r2SCAN predicts that Ag2CaF8Ge (P2/m, no. 10) (remark: has imaginary modes; without LO-TO splitting) has a highest optical phonon frequency at Γ of 614 cm-1. r2SCAN+SOC gives p-type transport in C4H5ON2I (P-1, no. 2) a thermopower S with 1e+18 carriers/cm³ at 300 K of 646 μV K⁻¹, a thermopower S with 1e+19 carriers/cm³ at 300 K of 448 μV K⁻¹, a thermopower S with 1e+20 carriers/cm³ at 300 K of 253 μV K⁻¹ and a thermopower S with 1e+21 carriers/cm³ at 300 K of 81 μV K⁻¹.